crystal  symmetry  case  method  remark  result
ZnHgTe2  P-4m2  -  Stillinger-Weber (force field)  -  bulk modulus B_0 47 GPa
antifluorite K2Se(1 1 1) surface  Fm-3m, #225  17.2 Å thick layer  r²SCAN  -  electron affinity 0.85 eV
Ta2Nb3N5  P-6m2, #187  neutral Va_Ta defect, 40-atom cell, chemical potentials of the pure elements  GGA-PBE  doubtful: it includes the strain energy of another functional's geometry  E_form 3.29 eV
SnPtS2Se2  Pm, #6  freestanding sheet, 2L  GLLB-SC  -  calculated band-gap energy 1.38 eV
PtPdCo2Si3Ge  Pm  -  GGA-PBE  -  electronic DOS in a window of about ±0.4 eV centered on the Fermi energy 0.310 states/eV per atom; enthalpy of mixing ΔH_mix from the Pm end members PtPdCo2Si4 and PtPdCo2Ge4 10.03 meV atom⁻¹
Bi2Te2Se  R-3m  -  SevenNet-0+D3(BJ) (machine-learned potential)  -  volume 31.7 A^3/atom
WTe2  -  Nb_W defect in a sheet, 1 out of 12  DFT-LDA  doubtful: it includes the strain energy of another functional's geometry  energy of substitution -1.01 eV
TiW2  Fmmm  (100) surface, 6.3 Å film  EAM (force field)  -  surface energy σ 2.46 J/m²
HgI2-type ZnCl2  -  Ga_Zn defect, 1 out of 8  PBE+D3(BJ)  doubtful: the moment doesn't fit the electron count, so bands are partly filled on this k-mesh  total magnetic moment per cell 0.778 μB; maximum atom-resolved spin moment 0.231 μB
1T-SnSe2  P-3m1  sheet, 2 layers  r2SCAN+rVV10  -  directionally averaged hole effective mass (harmonic mean) 0.328 m₀
ullmannite-type NiSbSe(0 0 1) surface  -  9.0 Å thick layer  GGA-PBEsol  -  E_vac − E_F 4.58 eV
Heusler TiFe2Sn(1 1 0) surface  Fm-3m, #225  10.5 Å thick layer  GGA-PBE  doubtful  electronic DOS in a window of about ±0.2 eV centered on the Fermi energy 0.985 states/eV per atom